DFT results

r2SCAN+rVV10 gives the etch step (*Si)SiH3 + *Si-H → *Si-*Si + SiH4(g) (SiH4 leaving, with a neighbour's H; once the site has reacted with 2 H2) on Si(110), with one H on each top Si atom (1.25 nm² cell) (remark: may include the relief of strain in an etched pit) a Δμ_⊥ per cell (outward positive, post-step minus pre-step surface, any gas product gone) of 0.02 e Å.

r2SCAN+rVV10 gives the reaction Ga(C2H5)2* → GaH(C2H5)* + C2H4(g) (β-hydride elimination; the group's β H atom goes to the Ga atom that bore the alkyl) at the two atoms of one dimer (Ge-Ga(C2H5)2 and Ge-H) on otherwise H-covered Si(001)-2×1, with its top layer of Ge (periodic cell with a 2.36 nm² cross section) an outward dipole moment of the cell at the transition state relative to the unreacted surface of 0.09 e Å, a transition-state Hirshfeld charge of the reacting gallium atom of 0.24 e, a transition-state Hirshfeld charge of the reacting hydrogen atom of -0.07 e and an outward dipole of the supercell after the reaction and removal of any gaseous by-product, minus that of the pre-reaction surface of -0.12 e Å.

r2SCAN+rVV10 gives the etch step (*Ge)GeH2Cl → *GeH + GeHCl(g) (GeHCl leaving) on hydrogen-terminated germanium (111) with one Ge-H bond per top-layer atom (periodic slab with a lateral area of 1.25 nm²) a Δμ_⊥ per cell (outward positive, post-step minus pre-step surface, any gas product gone) of 0.17 e Å.